DFT results

| Crystal | Symmetry | Case | Method | Average volume per atom [Å^3/atom] |
|---|---|---|---|---|
| MgO$_{2}$Zn | C2/c | - | MACE-MPA-0 (machine-learned potential) | 9.9 |
| C$_{6}$PbSi$_{5}$ | P3m1 | ε$_{biax}$ = -3.6% in the (0001) plane | GFN1-xTB (tight binding) | 11.5 |
| HfTaNbZrO8 | Cmm2 | - | r2SCAN | 12.3 |
| Ag$_{7}$Li | Fm$\bar{3}$m | ε_[110] = +0.8%, uniaxial | GFN1-xTB (tight binding) | 18.4 |
| Hg3SSeTe | Imm2 | - | r2SCAN | 30.3 |
| Ag$_{2}$AuSb$_{2}$ | P$\bar{3}$m1 | pressurized to 2 GPa | PBE | 21.5 |
| Mg$_{2}$PdPt | Fm$\bar{3}$m | - | SevenNet-l3i5 (machine-learned potential) | 16.1 |
| cubic perovskite cesium cadmium fluoride | - | (001)-plane biaxial strain: -2% | PBEsol | 17.3 |
| cubic perovskite BaMoO3 | Pm-3m | at 20 GPa | PBE | 12.2 |
| Br$_{5}$ClRb$_{6}$ | C2/m | - | r2SCAN | 34.4 |
| KLaSiS4 | P21/m | +2.4% biaxial strain in the (001) plane | PET-OMat-S (machine-learned potential) | 27.7 |
| CoNiRu | P2$_{1}$/m | ε$_{biax}$ = +1% in the (100) plane | PBEsol | 11.6 |
| GaInN$_{2}$ | Pmn2$_{1}$ | ε_[010] = +1%, uniaxial | MACE-MPA-0 (machine-learned potential) | 13.8 |
| C$_{4}$MoTi$_{2}$Zr | C2/m | ε$_{biax}$ = -1% in the (001) plane | PET-MAD-S 1.6 (machine-learned potential) | 10.7 |
| AgIn$_{2}$NiPd | P3m1 | - | MACE-MPA-0 (machine-learned potential) | 18.8 |
| CdPbS$_{2}$ | P4/mmm | - | CHGNet 0.3.0 (machine-learned potential) | 24.5 |